Calculated properties

According to r2SCAN, a substitutional S impurity at the O site adjacent to a substitutional Nb impurity at the Hf site in monoclinic HfO2 (most favourable atomic arrangement for each defect charge) (remark: not checked against measurements) has a relaxation volume (charge -1, Fermi level at the valence band top) of 5.3 Å³ and a relaxation volume (charge -1, Fermi level at the conduction band bottom) of 4.5 Å³.
At the CCSD(T)//ωB97X-D3(BJ) level, the reaction WF4(NH2)(g) + e⁻ → WF3(NH2)⁻(g) + F(g) (remark: not checked against measurements) shows a thermochemical threshold energy at 0 K of 3.77 eV.
According to PBEsol on HSE06 geometries, a substitutional Ti impurity at the Zr site adjacent to a substitutional Ga impurity at the Zr site in m-O2Zr (charge 0, spin 1/2, about C1 symmetry, nucleus: Zr with 7 O at 2.05 to 2.23 Å, 2.15 Å from the atom with the most spin) (remark: a lower, rearranged state exists) has a net spin on the atom (in its Voronoi cell) of -0.014 electrons.
At the HSE06-D3(BJ)//r2SCAN+rVV10 with a ωB97M-V cluster correction level, the reaction SiH2Cl2(g) + H* → SiH2Cl* + HCl(g) (exchange with a surface group; the molecule's Si atom gives one of its own H atoms to the leaving group, and takes the surface's) at a surface Si atom on (11-20)-oriented 4H-SiC with its surface capped by H atoms (in-plane supercell area of 1.07 nm²) (remark: not checked against measurements) shows an adsorption energy before reaction (negative if bound) of -0.39 eV, a reaction energy (from the separated reactants to the separated products) of 0.84 eV, a reaction energy (from the separated reactants to the adsorbed products, before desorption) of 0.58 eV and a desorption energy of the gaseous product of 0.26 eV.